DFT results

Formula	Symmetry	Theory	Calculated lowest direct bandgap [eV]	Bandgap calculated with spin–orbit coupling (SOC) [eV]	Calculated minimum direct band gap with spin-orbit coupling [eV]
LiBiO2	Ibam	DFT-HSE06	3.17	2.98	3.01